First-principles data

crystal; space group; theory; result
C16H20Fe4MoN4O20; I-42m; r²SCAN+rVV10; volume 10.0 Å³ per atom
Ba2Ca2Bi2S; I4/mmm; HSE06 + SOC; mean electron mass 0.21 electron masses
Ca4Mg3Cu2; C2/m; DFT (r2SCAN); "width of hyperbolic range 0.00 eV; mean interband ε2 from 800 to 2500 nm 33"
CsIn3Br8; P-3m1; r²SCAN+rVV10; computed band gap 2.24 eV
Ba6PdPtIn; P312; DFT (r2SCAN); bulk modulus 18 GPa
ScCoNiGa; F-43m; DFT (r2SCAN); "permittivity at 633 nm (ε1) 3.4; permittivity at 633 nm (ε2) 17"
UMn4Al8; I4/mmm; DFT (r2SCAN); "mean Bader charge (U) 1.14 e; mean Bader charge (Mn) -0.97 e; mean Bader charge (Al) 0.34 e"
CeRhSb; F-43m; r²SCAN shifted to the HSE06 gap; "direct absorption at 589 nm 36 per μm; efficiency of an ideal solar cell 0.5 μm thick by direct absorption 27.2 %"
CrZnAl2; I-4m2; DFT (r2SCAN); "states at the Fermi level per eV per atom of its element (Cr 3d) 0.78; states at the Fermi level per eV per atom of its element (Zn 3d) 0.018; states at the Fermi level per eV per atom of its element (Al 3p) 0.26"
InIrSe3; R-3; hybrid DFT (HSE06); "computed least direct gap 1.12 eV; computed band gap with spin-orbit coupling 0.75 eV; computed least direct gap with spin-orbit coupling 0.96 eV"
C2H24Co2N22O8; P-1; r²SCAN+rVV10; "electrons per atom (filled shells, Co 3d) 7.4; band centre from the valence band top (filled shells, Co 3d) -0.99 eV; electrons per atom (filled shells, C 2p) 2.1; band centre from the valence band top (filled shells, C 2p) -5.91 eV; electrons per atom (filled shells, O 2p) 4.4; band centre from the valence band top (filled shells, O 2p) -3.44 eV"
CuSeO4·5H2O; P-1; r²SCAN+rVV10; "elastic constant (C44) 12.2 GPa; elastic constant (C55) 18.1 GPa; elastic constant (C66) 20.0 GPa; elastic constant (C14) -0.2 GPa; elastic constant (C15) -1.6 GPa; elastic constant (C16) 3.0 GPa"
Ca5In4Ga; P4/mmm; DFT (r2SCAN); "interband ε2 (0.5 eV) 7.3; interband ε2 (0.75 eV) 10; interband ε2 (1 eV) 12; interband ε2 (1.25 eV) 17; interband ε2 (1.5 eV) 20; interband ε2 (2 eV) 10"
Ca2Rh6B; Fm-3m; DFT (r2SCAN); "electrons per atom (filled shells, Rh 4d) 8.4; band centre from the Fermi level (filled shells, Rh 4d) -2.25 eV; electrons per atom (filled shells, B 2p) 2.4; band centre from the Fermi level (filled shells, B 2p) -4.46 eV"
Fr3AuPo; P6_3/m; r²SCAN+rVV10; "wavelength (dip in reflectance) 690 nm; reflectance (dip in reflectance) 12 %"
BaAg6Bi2; P4/mmm; r²SCAN+rVV10; states at the Fermi level 0.32 per eV per atom
FrTaTeO6; P312; hybrid DFT (HSE06); computed band gap 3.72 eV
Sr2PtGa3; P-6m2; DFT (r2SCAN); "electrons per atom (filled shells, Pt 5d) 9.2; band centre from the Fermi level (filled shells, Pt 5d) -3.29 eV; electrons per atom (filled shells, Ga 4s) 1.3; band centre from the Fermi level (filled shells, Ga 4s) -6.53 eV; electrons per atom (filled shells, Ga 4p) 2.5; band centre from the Fermi level (filled shells, Ga 4p) -2.35 eV"
C12H6N2S3; P-1; r²SCAN+rVV10; "electrons per atom (filled shells, C 2p) 2.7; band centre from the valence band top (filled shells, C 2p) -5.33 eV; electrons per atom (filled shells, H 1s) 0.7; band centre from the valence band top (filled shells, H 1s) -6.37 eV; electrons per atom (filled shells, N 2p) 3.5; band centre from the valence band top (filled shells, N 2p) -4.35 eV"
GaAlTeS; P3m1; hybrid DFT (HSE06); "computed least direct gap 1.61 eV; computed band gap with spin-orbit coupling 1.29 eV; computed least direct gap with spin-orbit coupling 1.29 eV"
RuAl5; P-62m; DFT (r2SCAN); "colour CIELAB (L*) 82; colour CIELAB (a*) -1; colour CIELAB (b*) -2; colour CIELAB (C*) 3"
AsN2H6; P-1; r²SCAN+rVV10; distance to the next valence band 1.28 eV
Ca5Mg3; I4/mcm; DFT (r2SCAN); "interband ε2 (3 eV) 1.6; interband ε2 (5 eV) 3.1"
Sc6IrTe2; P-62m; DFT (r2SCAN); states at the Fermi level 0.93 per eV per atom